Within HSE06, the (11-20) surface of Ti3NbC2N2 (R3m, no. 160) (7.6-Å-thick slab) is found to have a D(E) averaged from about 0.2 eV below to about 0.2 eV above EF of 0.284 states/eV per atom. A slab model of the (110) surface of Cu4Al (t_film ≈ 12 Å, surface ∥ parent {210}_cubic, outermost Cu → Ir) was studied in r²SCAN, where its D(E) averaged from about 0.2 eV below to about 0.2 eV above EF equals 0.447 states/eV per atom. The (100) surface of Ti2Al (Pnma, no. 62) (10.2-Å-thick slab) was studied in PBEsol, where its D(E) averaged from about 0.2 eV below to about 0.2 eV above EF equals 1.133 states/eV per atom. Within r²SCAN, the (110) surface of Au4Cu (I4/mmm, no. 139) (8.1-Å-thick slab) is found to have a D(E) averaged from about 0.2 eV below to about 0.2 eV above EF of 0.298 states/eV per atom.